DFT results

KTlCl2 (Fm-3m) / DFT-LDA / reciprocal of the direction-averaged inverse hole effective mass: 1.473 m₀
Ti4CO5(100) surface (C2/m), 6.1 Å slab / r²SCAN / ⟨dNN⟩: 1.974 Å / distance between the top and bottom atomic planes of the slab: 3.971 Å / smallest interatomic separation: 1.943 Å
GeSiO4 (Pc) / GGA-PBEsol / ΔHf: -2.29 eV/atom
Sc7P3 (P63mc), neutral P vacancy, 40-atom cell, Sc-rich / r²SCAN+rVV10 / formation energy: 0.75 eV
Ba3Mg2Al7 (C2/m), neutral H interstitial (H_i), 36-atom simulation cell / SG4 / mean density of states in a window of roughly ±0.4 eV centred on EF: 0.445 states/eV per atom
Sc3Hf5P8 (R-3m), Cl substitutional on P (Cl_P) (next to 4 Hf and 2 Sc), with 12.5% chlorine / HSE / mean density of states in a window of roughly ±0.4 eV centred on EF: 0.246 states/eV per atom
Ba4Mg4Bi2SbAsH4 (Pm) / r²SCAN / average bond length from As to its 4 closest atoms: 2.722 Å
Ta2TiNb3Mo10 (Amm2) / HSE / mean atomic volume: 16.1 Å3/atom
CaIrSn3 (I4mm) / PET-OMAD-S (machine-learned potential) / stiffness matrix element C11: 78.77 GPa / stiffness matrix element C12: 66.15 GPa / stiffness matrix element C13: 71.79 GPa / stiffness matrix element C33: 105.4 GPa / stiffness matrix element C44: -1.01 GPa
Ba2Ag3In4Ga (C222), Pb substitutional on In (Pb_In) (site 3 of 3), site fraction 1/12 / DFT-LDA (remark: doubtful: it includes the strain energy of another functional's geometry) / substitution energy E_sub: 0.10 eV
SrRu2O6 (P-31m), (11-20) surface, 5.2 Å film / HSEsol / ionization potential: 5.92 eV
Hf2Co12P7 (P-6), neutral Co vacancy (site 4 of 4), 42-atom cell, from the pure elements / MACE-MPA-0 (machine-learned potential) / formation energy: 0.79 eV